Compound	Case	Theory	Remark	Heat of solution per atom at the most favorable site, relative to diamond [eV]
an extra C atom in amorphous Ta4N	in one cell, at the most stable site, with nearby atoms Ta 2.16, Ta 2.18, Ta 2.19, Ta 2.22, Ta 2.25, Ta 2.28 Å away, without zero-point energy	PBEsol on rescaled r2SCAN geometries	not checked against measurements; a cell of the glass isn't fully settled; a most stable site has a host atom moved to another place, and a lower one may have been missed; a learned potential made the glass	-1.52